r²SCAN run on tetragonal hafnium zirconium oxide (HfZr₃O₈) (P-4m2) finished: density ρ = 5.63 g/cc, energy relative to the most stable decomposition products = 45 meV per atom, cohesive energy per atom = 7.56 eV atom⁻¹
r²SCAN run on monoclinic Sn₃VMo₃SbO₁₆ (P2₁/m) finished: density ρ = 4.31 g/cc, cohesive energy per atom = 5.24 eV atom⁻¹
r²SCAN run on monoclinic gadolinium hafnium tantalum oxide (GdHfTaO₆) (P2₁/c) finished: density ρ = 8.93 g/cc, energy relative to the most stable decomposition products = 31 meV per atom, cohesive energy per atom = 7.51 eV atom⁻¹
r2SCAN+rVV10 run on KBaAlTe3 (Pnma) finished: density ρ = 4.46 g/cc, energy relative to the most stable decomposition products = 18 meV per atom, cohesive energy per atom = 3.72 eV atom⁻¹